Calculated properties

Task: estimate the ωB97X-D3(BJ) result for gaseous RhCp(CO)(py)⁻ (doublet, anion of: carbonyl(cyclopentadienyl)(pyridine)rhodium).
Answer: Hirshfeld spin on the bound CO 0.00 and Hirshfeld spin population on the pyridine ligand 0.98

Q: What does ωB97X-D3(BJ) give for gaseous IrCp(CO)(PF3)⁺ (doublet, cation of: carbonyl(cyclopentadienyl)(trifluorophosphine)iridium)?
A: The Hirshfeld spin on the bound CO is 0.09 and the Hirshfeld spin population on the trifluorophosphine ligand is 0.07.

Task: estimate the ωB97X-D3(BJ) result for gaseous CoCp(CO)(NH3)⁺ (doublet, cation of: ammine(carbonyl)(cyclopentadienyl)cobalt).
Answer: Hirshfeld spin on the bound CO 0.00 and ammine ligand spin population (Hirshfeld) 0.01

Q: What does ωB97X-D3(BJ) give for gaseous TiCl4(CO)⁻ (doublet, anion of: carbonyltetrachlorotitanium)?
A: The Hirshfeld spin on the bound CO is 0.02.

Q: What does ωB97X-D3(BJ) give for gaseous RhCp(CO)(CNMe)⁻ (doublet, anion of: carbonyl(cyclopentadienyl)(methyl isocyanide)rhodium)?
A: The Hirshfeld spin on the bound CO is 0.01 and the Hirshfeld spin population on the methyl isocyanide ligand is 0.57.

Q: What does ωB97X-D3(BJ) give for gaseous RhCp(CO)(N2)⁺ (doublet, cation of: carbonyl(cyclopentadienyl)(dinitrogen)rhodium)?
A: The Hirshfeld spin on the bound CO is 0.06 and the Hirshfeld spin population on the dinitrogen ligand is 0.04.

Q: What does ωB97X-D3(BJ) give for gaseous Co(C2Me2)(CO)(NO)⁻ (doublet, anion of: (2-butyne)(carbonyl)(nitrosyl)cobalt)?
A: The Hirshfeld spin on the bound CO is -0.10 and the Hirshfeld spin population on the nitrosyl ligand is 0.17.